Ac2SnBr8 (C2/m)
functional: r2SCAN+rVV10
hole density of states mass: 11 m_e
effective density of valence states at 300 K: 8.5e+20 per cm³
distance to the next valence band: 0.84 eV

Tl3HgSe2 (C2/m)
functional: r2SCAN+rVV10
electrons per atom (filled shells, Tl 6s): 1.7
band centre from the Fermi level (filled shells, Tl 6s): -5.41 eV
electrons per atom (filled shells, Tl 6p): 1.3
electrons per atom (filled shells, Hg 5d): 9.9
band centre from the Fermi level (filled shells, Hg 5d): -6.82 eV
electrons per atom (filled shells, Se 4p): 4.6

BiFePaO6 (Cmm2)
functional: HSE06 hybrid DFT
calculated band gap: 1.31 eV

BaLa2S4 (Pnma)
functional: r2SCAN+rVV10
elastic constant (C44): 37.4 GPa
elastic constant (C55): 25.8 GPa
elastic constant (C66): 32.5 GPa

C5H4BrClCuN (P21/c)
functional: r2SCAN+rVV10
elastic constant (C44): 5.3 GPa
elastic constant (C55): 3.7 GPa
elastic constant (C66): 3.6 GPa
elastic constant (C15): 1.2 GPa
elastic constant (C25): 0.4 GPa
elastic constant (C35): -1.5 GPa

LiTl2AsF6 (Fm-3m)
functional: r2SCAN meta-GGA
calculated band gap: 4.41 eV

C20H15FN2O2 (P-1)
functional: r2SCAN+rVV10
electron density of states mass: 12 m_e
effective density of conduction states at 300 K: 1.1e+21 per cm³
distance to the next conduction band: 0.00 eV
hole mass: 9.6 m_e
hole density of states mass: 5.6 m_e
effective density of valence states at 300 K: 3.4e+20 per cm³

Nb2AuGa3 (P63/mmc)
functional: r2SCAN meta-GGA
permittivity at 633 nm (ε1): 11
permittivity at 633 nm (ε2): 25